Task: estimate the r²SCAN on r²SCAN+rVV10 geometries result for reacted acetylacetone (enol) (inserted into a surface Si-Si bond) on Si(100)(2×1) with 0.5 ML NH2 and 0.5 ML H paired on each dimer, with NH2 confined to one side of the row (surface coverage 0.85 nm⁻²) (remark: other products may be lower).
Answer: vacuum-level shift upon adsorption (vs. the adsorbate-free surface) 0.01 eV